Calculated properties

Calculations on an O vacancy near the interface of SiO2 on the polar faces of Al0.25Ga0.75N (5.9 Å into the amorphous SiO2 from interface 1, the metal face, (0001), of Al0.25Ga0.75N against SiO2, total charge 0, reaction: among the atoms of Si-Si + a free H atom, a step that forms Si-H) with HSE06 (remark: one path at one site in one model; not checked against measurements) yield a product-state energy relative to the neutral site and a H atom in vacuum of -3.10 eV.